MACE-MPA-0 (machine-learned potential) predicts that NTiV (P3m1, No. 156) (remark: without LO-TO splitting) has a highest zone-center phonon frequency of 433 cm-1. HISS gives MgNScZr$_2$ (P4/mmm, No. 123) (+2.4% biaxial strain in the (001) plane, other dimensions held) (remark: without LO-TO splitting) a highest zone-center phonon frequency of 514 cm-1. Stillinger-Weber (force field) gives SeTe$_2$Zn$_3$ (P3m1, No. 156) (remark: without LO-TO splitting) a highest zone-center phonon frequency of 310 cm-1. r2SCAN predicts that As$_2$Cd (I4$_1$22, No. 98) (-0.8% uniaxial strain along [110]) (remark: without LO-TO splitting) has a highest zone-center phonon frequency of 256 cm-1. MACE-MPA-0 (machine-learned potential) predicts that GaMn$_2$W (Fm$\bar{3}$m, No. 225) (remark: without LO-TO splitting) has a highest zone-center phonon frequency of 274 cm-1. PET-OMat-S (machine-learned potential) gives Hf$_2$PdRu (P4/mmm, No. 123) (remark: without LO-TO splitting) a highest zone-center phonon frequency of 166 cm-1. PET-MAD-S 1.6 (machine-learned potential) predicts that NbSbZr (I4/mmm, No. 139) (-2% biaxial strain in the (100) plane) (remark: without LO-TO splitting) has a highest zone-center phonon frequency of 219 cm-1. r2SCAN gives AuLaO$_2$S (P2$_1$, No. 4) (-1.2% biaxial strain in the (001) plane) (remark: without LO-TO splitting) a highest zone-center phonon frequency of 580 cm-1.